First-principles data

At the r2SCAN meta-GGA level, TaTi2 (space group Fd-3m) shows a net spin moment of 0.69 Bohr magnetons per atom.
At the r2SCAN+D3(BJ) level, Sb2Te3 (space group R-3m, #166) (on the lattice of Pt2Te3) (remark: doubtful) shows a N(E) within ~0.2 eV of EF of 0.360 states/eV per atom.
According to HSE06@PBE, GeSi7 (space group I-42m, #121) has a calculated band gap of 1.04 eV.
According to DFT-LDA, ScTaO4 (space group Cmmm) (-1% uniaxial strain along [010]) has a calculated smallest direct gap of 2.521 eV.
According to SevenNet-0 (machine-learned potential), Al3Si5N9O (space group Pbcm) has a frequency of the lowest Γ-point optical mode (negative values denote imaginary frequencies) of -273.2 cm⁻¹.
At the PET-MAD-S 1.6 (machine-learned potential) level, Mg5ZnS4TeSe (space group Pm, #6) (remark: without LO-TO splitting) shows a highest optical phonon frequency at Γ of 378 cm⁻¹.
According to DFT (PBEsol), Mn5Si3 (space group P6_3/mcm, #193) (-1% biaxial strain in the (0001) plane) has an energy difference ΔE with respect to the unstrained lattice of 3.943 meV atom⁻¹ and an average in-plane stress (tensile positive) of -5.391 GPa.
According to rev-vdW-DF2, ScSb3Se4Te2 (space group Cm, #8) (-3% uniaxial strain along [010]) has a mean atomic volume of 28.3 Å^3/atom.
At the WC level, Sr2Ca2Bi2Se (space group I4/mmm) shows a hole effective mass (harmonic mean over directions) of 0.139 mₑ.
At the HSE06 hybrid DFT level, Mg2ZnSe2Te (space group I-4m2, #119) (+2.25% shear strain between [100] and [001]) shows a mean distance to the closest neighbouring atom of 2.571 Å, a min. Te–1NN distance of 2.739 Å and a longest Te bond length in the first coordination shell of 2.756 Å.
At the DFT (PBEsol) level, Y2Pt3PdSn2 (space group P3m1, #156) shows a stiffness matrix element C33 of 199.1 GPa, a stiffness matrix element C44 of 51.77 GPa, a Voigt-Reuss-Hill Poisson ratio ν_VRH of 0.325, a longitudinal wave velocity of the polycrystalline aggregate of 4.264 km/s, an isotropic aggregate VS of 2.173 km/s and a Debye temperature (elastic) of 268.4 K.
Measurements on InP (F-43m) find a band gap of 1.3 eV (p-type). According to DFT (PBEsol), zinc-blende InP (space group F-43m, #216) (+2.25% shear strain between [001] and [110]) has a calculated smallest direct gap of 0.511 eV.
According to r2SCAN+D3(BJ)-ATM, BaSbTe2F (space group P2_1/c, #14) has a mean atomic volume of 32.0 Å^3/atom.
According to HISS, HfIrPd (space group Cmcm, #63) has a calculated band gap of 0.00 eV.
At the LAK level, In3Se2 (space group R-3m, #166) shows a N(E) within ~0.2 eV of EF of 0.225 states/eV per atom.
According to DFT (PBEsol), Sr3Ru2O7 (space group I4/mmm) (-2.4% biaxial strain in the (001) plane, other dimensions held) (remark: doubtful) has an energy difference ΔE with respect to the unstrained lattice of 11.35 meV atom⁻¹ and an average in-plane stress (tensile positive) of -7.145 GPa.